First-principles data

According to r2SCAN meta-GGA, triclinic Cd$_{16}$MnSi$_{15}$N$_{32}$ (space group P1) has a volume of 12 Å³/atom. According to r2SCAN meta-GGA, TaMn2Pt9 (space group P4/mmm) has a volume of 15 Å³/atom.